Calculated properties

Crystal & System & Functional & Remark & Isotropic hyperfine parameter A$_{iso}$ of ¹⁴N [MHz] & Axial part b of the ¹⁴N hyperfine interaction (A∥ = a$_{iso}$ + 2b) [MHz] \\
\hline
β-trisilicon tetranitride & point defect Mg$_{\mathrm{Si}}$, charge 0, spin 1, about Cs symmetry, nucleus: N with 3 Si at 1.74 to 1.77 Å, 2.84 Å from the atom with the most spin, mean of 2 alike & r2SCAN on HSE06 geometries & in a test radical the isotropic part was over 25% off the all-electron value & 4.17 & 2.83 \\